Computed values

Crystal, Space group, System, Theory, Remark, Result
monoclinic K2Ge2Se5, "P2_1/m, No. 11", +4.5% shear strain between [001] and [010], GGA-PBE, -, shear stress 0.101 GPa
Hf3S4Se2, -, "2D slab, +0.75% biaxial strain in its plane", GLLB-SC, doubtful, CBM effective mass 0.46 m₀
ZrMoN2, P-3m1, +1.5% biaxial strain in the (0001) plane, r²SCAN, doubtful, average DOS within approximately ±0.2 eV of the Fermi level 0.332 states/eV per atom
Co4NiSi10, C2/m, -, MACE-MPA-0 (machine-learned potential), -, lowest zone-centre optic mode frequency (negative when imaginary) 119.0 cm^-1